First-principles data

N substituting for O near the a-Al2O3/a-InGaZnO4 interface, 6.6 Å into the amorphous InGaZnO4 from interface 2
functional: r2SCAN
remark: one site in one model; the glass itself may hold the carrier; includes a wider rearrangement of the stack; an unsure charge correction; the same calculation in HSE06 missed its lab check
+5/-1 CTL referenced to the VBM of amorphous InGaZnO4: 1.07 eV

MoN in Pnma, P migration by the interstitial mechanism, at rest P takes a site of N and pushes that atom out
functional: r2SCAN
remark: not checked against measurements; the small cell strains the interstitial, raising its energy; the small cell strains the saddle, raising its energy; a lower path may have been missed; reaching this path from the most stable site may cost more
classical (100) in-plane migration barrier (no ZPE): 3.30 eV
(100) in-plane migration barrier with zero-point correction: 3.28 eV

rearranged form of amorphous InGaZnO4 with OH, then modified (added HCl: 3.4 per nm²), recoil ejection of Cl from the surface, kick along the outward normal to the Cl atom, which has 1 Cl-Zn bond to the surface and is outermost, 1.16 nm² cell at 0 K, one trajectory after a recoil of 5.656 eV
functional: r2SCAN molecular dynamics
remark: the fragment may still share charge with the slab where its flight was stopped; a learned potential made the glass
outward normal displacement of Cl at t = 10.3 fs: 0.56 Å
outward normal displacement of Cl at t = 19.3 fs: 1.02 Å
outward normal displacement of Cl at t = 29.8 fs: 1.51 Å
outward normal displacement of Cl at t = 41.8 fs: 2.00 Å
outward normal displacement of Cl at t = 56.8 fs: 2.54 Å
outward normal displacement of Cl at t = 71.8 fs: 3.01 Å

(2×1)-reconstructed Ge(100) surface with each dimer atom capped by a single H, etch step (*Ge)2GeCl2 → the surface without it + GeCl2(g) (GeCl2 leaving; once the site has reacted with 1 HCl), 1.28 nm² cell
functional: rev-vdW-DF2//r2SCAN+rVV10
remark: not checked against measurements
reaction energy, products adsorbed (before desorption): 1.39 eV

Σ11 (332)[1-10] symmetric tilt grain boundary in bcc Mo, pulled along its normal at 0 K with the lateral lattice held, 38-site bicrystal 4.5 Å across at its narrowest with boundaries 13 Å apart, 450 eV cutoff, strain counted from the clean bicrystal's length
functional: r2SCAN
remark: not fully relaxed
radius of the largest empty sphere between nuclei at 15% strain: 2.7 Å
maximum interatomic lateral slip at 15% strain: 0.1 Å

rearranged form of amorphous HfO2 with F, recoil ejection of HfF from the surface, kick along the outward normal to the group HfF as a whole with ligands that it shared with its neighbours, which has 4 Hf-O, 2 Hf-F and 1 F-Hf bonds to the surface and whose Hf lies 3.49 Å below the highest atom, 1.19 nm² cell at 0 K, one trajectory after a recoil of 26.12 eV, the departing fragment being the kicked atoms with any ligands that hung on them, less any that have broken away
functional: r2SCAN molecular dynamics
remark: a learned potential made the glass
height of the departing fragment above its starting position at 10.21 fs: 0.51 Å
height of the departing fragment above its starting position at 21.59 fs: 1.03 Å
height of the departing fragment above its starting position at 33.96 fs: 1.54 Å
height of the departing fragment above its starting position at 47.51 fs: 2.04 Å
height of the departing fragment above its starting position at 60.82 fs: 2.51 Å
height of the departing fragment above its starting position at 77.79 fs: 3.02 Å

aqueous-phase reaction of HF2⁻ and NH4⁺ with the silicon cluster model SiHF2-SiH3 that breaks the Si–Si bond, 3 further explicit waters, etchant at 1 mol/L, its parts already together, an alternative to the lowest path found, associative path
functional: r2SCAN-D4/SMD//B3LYP-D4
remark: this method missed its lab check
Gibbs free energy barrier at 25 °C (largest rise from the reactants or any preceding minimum): 57.3 kJ/mol

Al(C2H5)I2(ads) → AlI2(ads) + C2H5(ads) on Al/Cu-terminated θ CuAl2(101)
functional: harmonic transition-state theory on RPBE//rev-vdW-DF2
log₁₀ of the forward rate constant k_f (s⁻¹) at 200 °C: 3.9
log₁₀ of the forward rate constant k_f (s⁻¹) at 300 °C: 5.3
log₁₀ of the forward rate constant k_f (s⁻¹) at 400 °C: 6.2
300 °C reverse rate constant per site at unit coverages, log10(k/s⁻¹): 7.1
log10 of the fraction of gas-phase collisions with the surface that lead to reaction at 300 °C: -6.0

amorphous ternary oxide containing indium and gallium in a mole ratio of 1 to 5, Ga atom (bonded to 5 O; to 4 O without the defect; 2.54 Å from the defect) at interstitial H (charge -1; as a hydroxyl; nearest metals Ga at 2.3 Å, Ga at 2.5 Å, Ga at 2.6 Å, Ga at 2.7 Å and Ga at 2.9 Å)
functional: LAK on r2SCAN geometries
remark: such values missed their lab check; a learned potential made the glass; metals trap two of the electrons, and in HSE06 such forms are almost never as stable as charge +1; includes a lasting rearrangement of the glass
⁷¹Ga C_Q: 15.7 MHz

O-deficient site (V_O) with added H close to the a-HfO2/a-Al2O3 interface, 0.1 Å into the amorphous Al2O3 from interface 1
functional: TASK
remark: one site in one model; a metastable level in HSE06; the passivant doesn't stay bonded at the defect; a nearby site is lower; a lower state of another sort isn't counted; includes a wider rearrangement of the stack; the same calculation in HSE06 missed its lab check
+2/+1 CTL referenced to the VBM of amorphous HfO2: 1.20 eV

ZrC in Fm-3m, cubic, Ge diffusing by the vacancy mechanism, on Zr's site, paired with a vacancy of Zr
functional: optB86b-vdW on r2SCAN geometries
remark: not checked against measurements; a lower path may be missing; activation energies built on it missed their lab check
activation energy for migration in three dimensions: 4.82 eV
highest transition-state energy among the impurity hops, referenced to the ground-state impurity–vacancy complex: 1.59 eV

interstitial C at the coincidence interface of Al-terminated θ-CuAl2(001) with TiN(001), one solute atom per 0.72 nm², matched at 1:4 surface cells, rotated by 0°, TiN strained by 0.3% and 0.3%
functional: RPBE
remark: the same calculation in r2SCAN missed its lab check; an idealized interface, with no sites tried inside the TiN
solute-induced change in the work of separation per solute atom in the Rice-Wang model, solute on the TiN side after fracture (negative = embrittling): 1.00 eV